First-principles data

1. α-cristobalite SiO2(101) surface with 4.9 single silanol groups per nm², Si atom (in C6H18ClSb2Si2; bonded to 3 C and Sb; one of 2 alike) of the adsorbed product of the step O-SbCl2* + Sb(SiMe3)3 → O-SbCl(Sb(SiMe3)2)* + SiMe3Cl (earlier: SbCl3 binds at O-H and loses Cl as HCl), adsorption density 0.61 nm⁻²: r²SCAN on r²SCAN+rVV10 geometries (remark: the product may have lower forms) Bader charge of Si (ground state) 2.33 e, range of the initial-state Si 2p3/2 shifts over the like atoms (highest less lowest) 0.17 eV
2. (2×1)-reconstructed Si(100) surface with each dimer atom capped by one F, surface Si atom (bonded to F and 2 Si, and to F of the adsorbate; 1.5 Å below the adsorbate-free surface's top heavy atom) beside reacted ClF3 (split into Cl (on Si) and 3 × F (on Si)), adsorption density 0.85 nm⁻²: r²SCAN on r²SCAN+rVV10 geometries (remark: other products may be lower) Bader charge of Si (ground state) 1.56 e, Bader charge of Si (with the core hole, counting its charge) 0.93 e
3. uncovered (100) face of Si0.5Ge0.5, reconstructed into asymmetric dimers with primitive (2×2) periodicity, Si atom (in SiH3; bonded to 3 H, and to Ge of the surface) of reacted trisilylamine (split into SiH3 (on Ge) and H6NSi2 (on Si)), adsorption density 0.82 nm⁻²: r²SCAN on r²SCAN+rVV10 geometries (remark: one random arrangement of the alloy; other products may be lower) Bader charge of Si (ground state) 2.08 e, Bader charge of Si (with the core hole, counting its charge) 1.07 e, adsorbate's gain of Bader electrons with the core hole (which overstates the charge transfer) 0.74
4. bare β-Si3N4(0001), surface Si atom (bonded to 3 N, and to O of the adsorbate; 0.3 Å below the adsorbate-free surface's top heavy atom; Si-N 1.61 to 1.78 Å, Si-adsorbate O 1.83 Å) beside intact adsorbed hexafluoroacetylacetone (enol), coverage 0.67 per nm²: r²SCAN on r²SCAN+rVV10 geometries (remark: the surface is metastable, as it has a lower form; at best metastable, as a reacted form is lower) Bader charge of Si (ground state) 3.06 e, Bader charge of Si (with the core hole, counting its charge) 2.98 e